Crystal, Space group, Functional, Unscreened Drude plasma energy [eV], Lowest principal unscreened plasma frequency [eV], Lowest-energy plasmon [eV], Plasmonic figure of merit −ε′/ε″ at 633 nm, Solar energy absorption of an opaque layer [%], Daylight transmission at 10 nm thickness [%]
Ca2MgAu3Ga4, P-4m2, r2SCAN, 5.98, 5.46, 12.45, 0.65, 29, 37